Computed values

[PBEsol+SOC] tetragonal Fe2InSi [P4/mmm]: density of electronic states g(E) within roughly 0.2 eV on either side of the Fermi level = 0.999 states/eV per atom, maximum spin magnetic moment on a single atom = 0.755 μB, magnitude of the largest atomic orbital magnetic moment = 0.025 μB